formula & space group & case & method & remark & substitution energy [eV] \\
\hline
HfMoN2 & P312 & In substituting for Mo (site 3 of 3), 1 in 9 & HSE06 & - & 3.1 \\
LN-type ZnTiO3 & - & lead substitutional on zinc (Pb_Zn), substitution level 1/8 & rev-vdW-DF2 & doubtful: it includes the strain energy of another functional's geometry & 1.9 \\
Sr2PtZn7 & C222 & Ni substituting for Zn (site 4 of 5), 1 in 21 & HSE06 & doubtful & 0.2 \\
Mg2HgZnTe4 & Pm & bismuth substitutional on tellurium (Bi_Te) (next to 1 Hg, 1 Mg and 2 Zn), substitution level 1/16 & PBEsol & - & 1.7 \\
MoN & Pm-3m & C substituting for N, 1 in 12 & PBEsol & - & 2.5 \\
SiC2N4 & Pn-3m & molybdenum substitutional on silicon (Mo_Si), substitution level 1/8 & vdW-DF2 & doubtful: it includes the strain energy of another functional's geometry & 2.6 \\
Ruddlesden-Popper Ba2SnO4 & I4/mmm & C substituting for O (next to 1 Sn), 1 in 20 & r2SCAN & - & 7.8 \\
tetragonal perovskite SrHfO3 & - & rubidium substitutional on strontium (Rb_Sr), substitution level 1/8 & r2SCAN+rVV10 & - & 5.0 \\
Mg2AgGeTe4 & I-42m & silicon substitutional on germanium (Si_Ge), substitution level 1/5 & r2SCAN+SOC & doubtful: it includes the strain energy of another functional's geometry & 0.0 \\
Y8Sb3Te4 & C2/m & Nb substituting for Sb (site 1 of 2), 1 in 6 & PBEsol & - & 4.6 \\
BaTiO3 & Pm & silicon substitutional on oxygen (Si_O) (next to 1 Ti), substitution level 1/18 & SevenNet-l3i5 (machine-learned potential) & - & 8.4 \\
MoIr2Rh & Cmcm & nickel substitutional on rhodium (Ni_Rh), substitution level 1/8 & vdW-DF-cx & doubtful: it includes the strain energy of another functional's geometry & 0.4 \\
InAl6Sb7 & R3m & Hg substituting for In, 1 in 4 & PET-OMat-S (machine-learned potential) & - & 0.6 \\
V3W & P4/mmm & molybdenum substitutional on tungsten (Mo_W), substitution level 1/8 & LDA & doubtful: it includes the strain energy of another functional's geometry & -0.1 \\
δ-LiAlO2 & - & cadmium substitutional on aluminum (Cd_Al), substitution level 1/10 & vdW-DF-cx & doubtful: it includes the strain energy of another functional's geometry & 7.6 \\
ordered GaAs0.75Sb0.25 & Pmm2 & germanium substitutional on arsenic (Ge_As) (site 1 of 2), substitution level 1/12 & PBEsol+D3(BJ) & doubtful: it includes the strain energy of another functional's geometry & 0.8 \\